With r2SCAN, we obtain for the neutral point defect V<sub>Sc</sub> (13-fold site) in Sc<sub>4</sub>Ir<sub>2</sub>Pt [R-3m] (28-atom cell, chemical potentials of the pure elements) a formation energy of 3.7 eV. With LDA, we obtain for the neutral point defect Li<sub>i</sub> in Rb<sub>2</sub>PtAs<sub>2</sub> [C2/c] (30-atom cell, chemical potentials of the pure elements) (remark: doubtful: it includes the strain energy of another functional's geometry) a formation energy of -0.1 eV. With SG4, we obtain for the neutral point defect Sn<sub>i</sub> in ZrTi<sub>6</sub>Sn<sub>4</sub> [R-3m] (33-atom cell, chemical potentials of the pure elements) (remark: doubtful: it includes the strain energy of another functional's geometry) a formation energy of 2.7 eV. With r²SCAN+SOC, we obtain for the neutral point defect Ti<sub>Ta</sub> in Hf<sub>2</sub>TiTaN [P4/mmm] (30-atom cell, chemical potentials of the pure elements) a formation energy of -0.1 eV. Calculations on a neutral Ca vacancy in Ca2ZnSn [P4/mmm] (32-atom cell, from the pure elements) with HSE06 (remark: doubtful: it includes the strain energy of another functional's geometry) yield a formation energy of 1.5 eV. With PBEsol, we obtain for a neutral Yb vacancy in cubic Laves phase YbFe2 [Fd-3m] (24-atom cell, Yb-rich) a formation energy of 2.4 eV. Calculations on a neutral Sb-on-As antisite (site 5 of 5) in InAl5As5Sb [Cm] (36-atom cell, from the pure elements) with HSE06 (remark: doubtful: it includes the strain energy of another functional's geometry) yield a formation energy of 0.8 eV. With r²SCAN+rVV10, we obtain for the neutral point defect V<sub>Co</sub> (9-fold site) in Hf<sub>2</sub>Co<sub>12</sub>Si<sub>7</sub> [P-6] (42-atom cell, chemical potentials of the pure elements) (remark: doubtful: it includes the strain energy of another functional's geometry) a formation energy of 1.5 eV. Calculations on the neutral point defect V<sub>Y</sub> in Y<sub>2</sub>HfP<sub>3</sub> [I4/mmm] (30-atom cell, chemical potentials of the pure elements) with r2SCAN yield a formation energy of 4.9 eV. With PBEsol, we obtain for the neutral point defect Ge<sub>P</sub> in IrGeP [Pmn2<sub>1</sub>] (24-atom cell, chemical potentials of the pure elements) a formation energy of 1.1 eV. With PBEsol, we obtain for a neutral N interstitial in La4B2N5 [C2/m] (33-atom cell, from the pure elements) a formation energy of 0.0 eV. Calculations on the neutral point defect B<sub>i</sub> in Zr<sub>2</sub>Co<sub>2</sub>Al [Immm] (30-atom cell, chemical potentials of the pure elements) with PET-OMat-S (machine-learned potential) yield a formation energy of 0.0 eV.